Compound & Symmetry & Case & Method & Result \\
\hline
rhombohedral Hf₃NbMo₂N₆ & R3 & W_Hf (site 3 of 3), 1 in 12 & SCAN+rVV10 & DOS near E_F (about ±0.4 eV) 0.242 states/eV per atom \\
tetragonal La₄Ge₂As & I4̄2d & Sb_As, 1 in 4 & r²SCAN+SOC & DOS near E_F (about ±0.4 eV) 0.713 states/eV per atom \\
hexagonal Mo₂Ga₂C & P6₃/mmc & - & DFT (r2SCAN) & DOS near E_F (about ±0.4 eV) 0.394 states/eV per atom \\
rhombohedral Nb₃Mo₃AgAl & R3 & neutral Nb_Ag, 32-atom cell & vdW-DF2 & DOS near E_F (about ±0.4 eV) 1.007 states/eV per atom \\
hcp Co & P6₃/mmc & Ca_Co, 1 in 36 & DFT (r2SCAN) & DOS near E_F (about ±0.4 eV) 0.857 states/eV per atom; spin polarization near the Fermi level -67.53 %; total spin magnetic moment of the cell 60.8 Bohr magnetons; maximum spin magnetic moment on a single atom 1.914 Bohr magnetons \\
orthorhombic WTi₂O₆ & C222 & Sc_W, 1 in 4 & DFT (r2SCAN) & DOS near E_F (about ±0.4 eV) 0.182 states/eV per atom; spin polarization near the Fermi level 47.48 %; total spin magnetic moment of the cell 4.999 Bohr magnetons; maximum spin magnetic moment on a single atom 0.540 Bohr magnetons \\
tetragonal Sr₂Au₃AgGa₄ & P4̄m2 & neutral V_Au (5-fold site), 30-atom cell & TM & DOS near E_F (about ±0.4 eV) 0.470 states/eV per atom \\
hexagonal CaY₂Cu₆ & P6/mmm & - & DFT-LDA & DOS near E_F (about ±0.4 eV) 0.578 states/eV per atom \\
tetragonal Ir₂PtAl₂Co & I4/mmm & - & DFT (PBEsol) & DOS near E_F (about ±0.4 eV) 0.796 states/eV per atom; spin polarization near the Fermi level -45.76 %; polycrystalline shear modulus in the Voigt-Reuss-Hill approximation 95.04 GPa; polycrystalline Young's modulus (Hill) 251.7 GPa; highest Γ-point phonon frequency of the simulation cell 372.1 cm^-1; maximum spin magnetic moment on a single atom 1.780 Bohr magnetons \\
cubic Co₃CuO & Pm3̄m & - & PBEsol+SOC & DOS near E_F (about ±0.4 eV) 1.072 states/eV per atom; maximum spin magnetic moment on a single atom 1.268 Bohr magnetons; largest orbital moment magnitude on any atom 0.106 Bohr magnetons \\
Zr3Ti5Si8 & Pm & Ag substituting for Ti (site 5 of 5), 20% Ag & v2-sregTM & DOS near E_F (about ±0.4 eV) 0.513 states/eV per atom \\
Zr3CrO & Cmcm & - & DFT (r2SCAN) & DOS near E_F (about ±0.4 eV) 0.845 states/eV per atom; polycrystalline shear modulus in the Voigt-Reuss-Hill approximation 76.26 GPa; polycrystalline Young's modulus (Hill) 196.5 GPa; ν (Hill average) 0.288; polycrystalline longitudinal elastic wave velocity v_l 6.088 km s⁻¹; shear sound speed (polycrystalline) 3.321 km s⁻¹ \\